{"compound": "Cu2HgSiSe2Te2", "space_group": "C2", "system": "Br(Te) center, 1 out of 8", "method": "MACE-MPA-0 (machine-learned potential)", "substitutional energy [eV]": -0.14}
{"compound": "ZrAuCu", "space_group": "P-6m2", "system": "Zn substituting for Cu, 1 in 12", "method": "SOGGA11", "remark": "doubtful: it includes the strain energy of another functional's geometry", "substitutional energy [eV]": -0.34}
{"compound": "AuSnBi", "space_group": "P3m1", "system": "Al substituting for Sn, 1 in 9", "method": "MACE-MPA-0 (machine-learned potential)", "substitutional energy [eV]": 0.19}
{"compound": "MoMnGaC", "space_group": "P63mc", "system": "Si substituting for C, 1 in 8", "method": "r²SCAN+rVV10", "remark": "doubtful: it includes the strain energy of another functional's geometry", "substitutional energy [eV]": 2.03}